According to DFT-LDA, Mg2Rb4IClBr6 (C2/m) (remark: doubtful: it includes the strain energy of another functional's geometry) has an alloy formation enthalpy from the Immm parent compounds Rb2MgClBr3 and Rb2MgIBr3 of -1.267 meV atom⁻¹.